hydroxylated α-cristobalite SiO2(101) (single silanols, 4.9 OH/nm²), C atom (in C9H24N3O3Zr; bonded to H, N, C and O) of the adsorbed product of the step O-Zr(NEtMe)3* + O3 → O-Zr(NEtMe)2(NMeCHMe-OOOH)* (earlier: Zr(NEtMe)4 binds at O-H and loses NEtMe as HNEtMe), surface coverage 0.61 nm⁻² / r2SCAN on r2SCAN+rVV10 geometries (remark: the product may have lower forms) / ground-state q_Bader(C): 0.74 e / QTAIM charge of C in the presence of the core hole, including the hole's charge: -0.37 e / increase in the adsorbate's Bader electron population with the core hole (an overestimate of the charge transfer): 0.08
c-silicon, tin–chromium complex (Sn(Si)–Cr(i)), charge +1, spin 5/2, about C2v symmetry, nucleus: Si with 4 Si at 2.33 to 2.42 Å and 1 Cr at 2.48 Å, 2.48 Å from the atom with the most spin, mean of 2 alike / r2SCAN on HSE06 geometries (remark: the isotropic part lacks core polarization) / ²⁹Si Fermi contact term: 6.35 MHz / silicon-29 dipolar hyperfine coupling constant (A∥ − A_iso)/2: 0.87 MHz
monoclinic hafnium oxide [P21/c], iridium substituting for hafnium, charge +2, spin 3/2, about C1 symmetry, nucleus: Hf with 7 O at 2.02 to 2.40 Å, 3.39 Å from the atom with the most spin / r2SCAN on HSE06 geometries (remark: hardly checked against measurements for such a metal; the ground state is unsure; the isotropic part lacks core polarization) / ¹⁷⁷Hf Fermi contact hyperfine interaction: 5.33 MHz / dipolar ¹⁷⁷Hf hyperfine coupling constant T (A∥ = a_iso + 2T): 0.64 MHz
α-gallium oxide [R-3c], magnesium in an interstitial position, charge state +2, free-carrier scattering neglected, defect concentration 1 × 10²⁰ cm⁻³ / PBEsol (partly with r2SCAN force constants) + T-matrix and Boltzmann transport (remark: the same calculation in r2SCAN missed its lab check on dopants that give free carriers; the defect's scattering is probably a little low) / κL (⊥ c, 300 K): 12.2 W m-1 K-1 / lattice thermal conductivity along the c axis at 300 K: 12.8 W m-1 K-1
TiO2(001) (anatase, hydroxylated, terminal OH at 4.7 nm⁻²), O atom (in C2H4O; bonded to C, and to Ti of the surface) of reacted MeCHO (turned into C2H5O2 (with OH from the slab, on Ti)), surface coverage 0.78 nm⁻² / PBEsol ΔSCF on r2SCAN+rVV10 geometries (remark: not checked against measurements; the real surface's full reconstruction is left out; other products may be lower) / core-level O 1s binding-energy shift (relative to O bonded to C in gaseous MeCHO): -1.98 eV
Co-for-Ru substitution at the Σ7 (321)[-111] STGB of CsCl-type RuAl, Ru substitutional site, 1.4 Å off the boundary plane, 1 solute/1.00 nm² / DFT-r2SCAN (remark: not checked against measurements) / solute binding energy relative to a substitutional site in bulk RuAl, negative if bound: -0.15 eV
the reaction Zn(C2H5)2* → Zn(C2H5)* + C2H5* on Mo(110) precovered with 2.3 acac per nm², 1.75 nm² cell, acac: acetylacetonate / RPBE//rev-vdW-DF2 (remark: the layer has a lower arrangement that the search missed) / ETS relative to the gas-phase reactant: 0.85 eV